[r2SCAN+rVV10] one NO molecule on free-standing monolayer h-BN with a ten-atom hole (two fused rings) whose 8 rim atoms each carry one H, the relaxed defect's two sides differ, and one is called the upper: zero-point energy correction at the permeation transition state relative to the free gas = 0.022 eV